HSEsol predicts that Al on Si's site next to interstitial H in HfSiO4 in I41/amd (in its lowest form at each charge) (remark: not checked against measurements) has a lowest principal value of the force dipole tensor at defect charge q = 0 (positive when it dilates the crystal) of 4.0 eV, a second-largest principal component of the elastic dipole tensor for charge state 0 (positive if the defect expands the lattice) of 9.1 eV and a maximum eigenvalue of the elastic dipole tensor Pij for q = 0 (positive = expansive) of 12.8 eV.